Calculated properties

Q: What does r2SCAN+U give for MnSnO3 (Pnma)?
A: The molecular-field ordering temperature is 38 K, the paramagnetic Curie–Weiss temperature is -61 K, the magnon bandwidth is 4.4 meV and the maximum magnon velocity is 1.6 km s⁻¹.
Experiment gives MnSnO3 (corundum, R-3c) a Curie-Weiss temperature of -190 K (powder, high-pressure phase, fit above 50 K).